Crystal	System	Functional	Remark	Reactive chemisorption energy, gas-phase reference (negative = exothermic) [eV]
XeF₂ on fluorinated cubic bixbyite Y₂O₃(111) with F_br at 3.1 nm⁻²	coverage 0.52 per nm², reacted: split into Xe (on Y) and 2 × F (on Y), 2 Xe-F bonds opened	HSE06-D3//r2SCAN+rVV10	not checked against measurements; other products may be lower	-3.54
SiH3(NMe2) adsorbed on hydroxylated monoclinic ZrO2(001), with 7.5 bridging OH per nm²	coverage 0.93 per nm², reacted: SiC2H10N (with H from the surface, on O and Zr)	RPBE-D3//r2SCAN+rVV10	not checked against measurements; other products may be lower	-1.06
Ge(100)-(2×1) surface bearing one SH and one H per Ge–Ge dimer (all SH on the same side of the row) plus adsorbed atomic nitrogen	coverage 0.78 per nm², reacted: NH2 (with H2 from the surface, on Ge)	r2SCAN+rVV10	not checked against measurements; other products may be lower	-4.50
atomic N adsorbed on α-quartz SiO2(10-10) with 7.6 vicinal silanols per nm²	coverage 0.76 per nm², reacted: NH (with H from the surface, on O)	HSE06-D3//r2SCAN+rVV10	the same calculation in r2SCAN+rVV10 missed its lab check; other products may be lower	-1.59